DFT results

Formula, Symmetry, System, Functional, ¹⁷O HFC principal value A_ii (lowest in magnitude) [MHz], ¹⁷O principal hyperfine coupling constant (middle by magnitude) [MHz], Oxygen-17 hyperfine interaction tensor eigenvalue farthest from zero [MHz], Core-polarization contribution to the ¹⁷O isotropic hyperfine coupling constant [MHz]
alpha-aluminum(III) oxide, R-3c, "substitutional Re impurity at the Al site (Re_Al), charge +2, spin 1, about C1 symmetry, nucleus: O with 1 Re at 1.90 Å and 3 Al at 1.90 to 2.11 Å, 1.9 Å from the atom with the most spin", DFT-HSE06, 4.99, 5.78, -13.7, 4.21